With r2SCAN with HSE06 band edges, we obtain for lithium in an interstitial position in diamond cubic silicon (chemical potentials referenced to the elemental phases) (remark: a lower state may be missing; not checked against measurements) a defect formation energy E^f for a mid-gap Fermi level of -0.05 eV and a favored charge state for the Fermi level at the gap center of 1 e.